First-principles data

tungsten sulfoselenide in No. 164, F_{Se}, in the growth that favours it most
functional: r²SCAN+rVV10 with HSE06 band edges
formation energy with Fermi level at valence band top (charge +1): 1.24 eV
formation energy with Fermi level at valence band top (charge 0): 1.78 eV
formation energy with Fermi level at valence band top (charge -1): 3.06 eV

Sr4Nb2O9 in C2/c
functional: r²SCAN
energy above hull: 6 meV/atom
cohesive energy: 6.22 eV/atom
density: 5.24 g/cm³

Zn2Cu2Ca3As4 in No. 164, V_{Cu}
functional: DD-RSH-CAM
transition level above valence band (0/-1): 0.00 eV
transition level below conduction band (0/-1): 0.77 eV

TiLuO3I in No. 12
functional: r²SCAN+rVV10
layer electron affinity: 4.42 eV
layer thickness between outermost nuclei: 8.81 Å
layer spacing in the crystal: 11.96 Å
shortest contact between layers: 4.17 Å